Calculated properties

| Formula | Space group | Case | Functional | Result |
|---|---|---|---|---|
| monoclinic ordered TiSi0.75Ge0.25 | P2/m | under biaxial strain of -1.2% in the (001) plane | optB88-vdW | density of electronic states g(E) within roughly 0.2 eV on either side of the Fermi level 0.529 states/eV per atom |
| monoclinic ordered Sc0.875Ga0.125N | P2/m | - | PBE | ρ_calc 4.542 g/cc; ⟨d_NN⟩ 2.231 angstrom; lattice parameter a 5.518 angstrom; length of lattice vector b 3.175 angstrom; unit-cell edge length c 10.50 angstrom; β (conventional cell) 99.48 degrees |